a free-standing (001) film of 6 cation layers cut from polar orthorhombic (Pca21) Hf0.5Zr0.5O2 (polar axis c, Hf and Zr in alternate planes, with 1 HCl taken up on each face per 26 Å² cell, faces named by its polarization as cut) was studied in r2SCAN on r2SCAN+rVV10 geometries (remark: not checked against measurements; the film left that phase as it relaxed, and what it became depends on the search; rough, as the bare film leaves this phase), where its energy change from the bare film (per HCl taken up, negative if favorable) equals -1.450 eV.

Within RPBE//rev-vdW-DF2, the bond-breaking step that turns adsorbed H2O into adsorbed OH plus hydrogen adatom on N/Ti-terminated TiN(100) is found to have an activation barrier from the adsorbed reactant of 0.46 eV and an energy of the transition state relative to the gas-phase reactant of 0.27 eV.

The Al interstitial in Hf1 O2 (Pca2_1) was studied in G₀W₀@r2SCAN + r2SCAN relaxation energies (remark: a lower state may be missing; the host's gap may be too narrow; the carriers probably lie mostly on the host's atoms; not converged with the cell's size; not checked against measurements), where its transition level above valence band (+1/-1) equals 5.27 eV.

the gas-phase dissociative ionization e⁻ + iBu → Me2C=CH2⁺ + H + 2 e⁻ (parent molecule: isobutyl radical) was studied in PBE0-D3(BJ)//ωB97X-D3(BJ) (remark: not checked against measurements), where its thermochemical threshold energy at 0 K equals 10.17 eV.

Within a collision-limit estimate on ωB97M(2)//PBE0-D3(BJ), the gas-phase reaction ZrH → Zr + H (remark: not checked against measurements; spin-orbit coupling is treated only roughly; a ground state's spin is unsure) is found to have a log10 of an upper bound on the high-pressure rate constant in s⁻¹ (200 °C) of -12.1, a log10 of an upper bound on the high-pressure rate constant in s⁻¹ (300 °C) of -7.4 and a log10 of an upper bound on the high-pressure rate constant in s⁻¹ (400 °C) of -4.1.

the reaction IrCp(CO)2(g) + 1/6 (CH3)3CNH2(g) → Ir(s) + CpH(g) + 1/6 CH3CCH(g) + 1/6 HCN(g) + 2 CO(g) was studied in RPBE//rev-vdW-DF2 (remark: this method missed its lab check, putting depositions too far uphill), where its electronic reaction energy equals 2.05 eV, its reaction free energy with each gas at 1 bar (200 °C) equals 0.34 eV, its reaction free energy with each gas at 1 bar (300 °C) equals 0.02 eV and its reaction free energy with each gas at 1 bar (400 °C) equals -0.29 eV.

Within PBE0-D3(BJ), gaseous ReF5 is found to have a shortest Re-F distance (centre to ligand) of 1.805 Å, a longest Re-F distance (centre to ligand) of 1.891 Å, an intrinsic atomic orbital charge on the central Re of 2.25 e and a Bader charge on the central Re of 2.90 e.

An O atom (bonded to 2 In and 2 Zn; 3.37 Å from the defect) at interstitial H (charge -1; as H on metal; nearest metals Zn at 1.7 Å, In at 1.8 Å, In at 3.1 Å, Zn at 3.1 Å and In at 3.3 Å) in amorphous In-Zn-O with In:Zn = 1:1 was studied in r2SCAN meta-GGA (remark: not checked against measurements; a learned potential made the glass; usually not the lowest form at this charge; includes a lasting rearrangement of the glass; without the cell's charged background, about 0.2 eV higher per unit of positive charge; with the core hole its sign may differ), where its initial-state O 1s binding-energy shift (relative to its element's mean in the defect-free film) equals -0.03 eV and its initial-state O 1s binding-energy shift (relative to the same atom without the defect) equals -0.10 eV.

Within LAK + Landauer transport, B at the Σ9 (221)[1-10] symmetric tilt boundary in body-centred cubic Mo (interstitial solute, areal density 3.36 nm⁻²) (remark: the same calculation in r2SCAN missed its lab check on pure metals' clean boundaries; the solute changed the boundary's structure; may not be converged) is found to have a specific resistance added to the clean boundary's of 0.277 fΩ m², a specific resistance of 1.22 fΩ m², a mean electron reflection probability of 58.4 % and a Landauer conductance per area of 0.4783 ×10¹⁵ S/m².

An O atom (bonded to 2 In and 1 Zn; 4.00 Å from the defect) at interstitial H (charge +1; as a hydroxyl; nearest metals Ga at 2.4 Å, Zn at 2.8 Å, In at 2.8 Å, In at 3.4 Å and In at 3.5 Å) in non-crystalline In–Ga–Zn oxide with [In]:[Ga]:[Zn] = 2:3:1 was studied in LAK on r2SCAN geometries (remark: such values missed their lab check; a learned potential made the glass), where its quadrupole coupling C_Q of ¹⁷O equals 3.85 MHz.

Within PBEsol + non-self-consistent spin-orbit coupling on rescaled r2SCAN geometries, a freestanding 1.11 nm (0001) film of Mo1 P1 (P-6m2) (7 atomic layers, Mo-terminated on both sides, ordered F adlayer of 5.5 atoms/nm² on the top surface) (remark: functionals differ widely on its moments) is found to have a density of states at the Fermi level (per atom of the conductor) of 0.936 states/(eV atom).

a free-standing (101) slab of tetragonal (P42/nmc) HfO2 with 6 cation layers (hkl for a 3.6 × 3.6 × 5.2 Å cell, adsorbate-free, 1 Hf → Be substitution + 1 O vacancy per 45 Å² cell, Be in cation layer 1 from the surface) was studied in one-shot HSE06 on r2SCAN+rVV10 orbitals and geometries (remark: the same calculation in r2SCAN+rVV10 missed its lab check; the doped film is only metastable; the doped film is only metastable with the dopants in the middle), where its segregation energy from the film's middle (negative if favorable) equals -2.185 eV per Be.

Vacancy-mediated F diffusion on the N sublattice in Ga1 N1 (path: the lowest for long-range travel within one plane, charge +3) was studied in DFT (PBEsol) (remark: the pair may not be bound; not checked against measurements), where its migration barrier equals 3.13 eV.

Within r2SCAN + one-dimensional multiphonon theory with HSE06 coupling, the F interstitial in monoclinic ZrO2 (total magnetic moment 1 μB for q = 0 and 0 μB for q = -1, metastable configuration at q = -1) (remark: the host also self-traps holes; from an extrapolated curve; near or past the s-wave limit, so it only shows fast capture; such values missed their lab check badly, and real capture can be far faster) is found to have a direct multiphonon capture cross-section at 300 K (hole capture at charge -1) of 8.4e-15 cm².

the gas-phase formation of PtClI(CO)2 and HCl from PtCl2(CO)2 and HI by protonolysis was studied in transition-state theory with Eckart tunneling on r2SCAN-D4//ωB97X-D3(BJ) (remark: the same calculation in ωB97M-V missed its lab check on rates), where its log10 of the rate constant in cm³ molecule⁻¹ s⁻¹ (100 °C, high-pressure limit) equals -18.5, its log10 of the rate constant in cm³ molecule⁻¹ s⁻¹ (200 °C, high-pressure limit) equals -17.4, its log10 of the rate constant in cm³ molecule⁻¹ s⁻¹ (300 °C, high-pressure limit) equals -16.6 and its log10 of the rate constant in cm³ molecule⁻¹ s⁻¹ (400 °C, high-pressure limit) equals -16.1.

A substitutional B impurity at the Si site in Ni1 Si2 (Fm-3m) was studied in r2SCAN + defect scattering theory (remark: not checked against measurements; the real crystal may never be dilute in its defects), where its residual resistivity in the dilute limit equals 1.03 μΩ cm per at.%.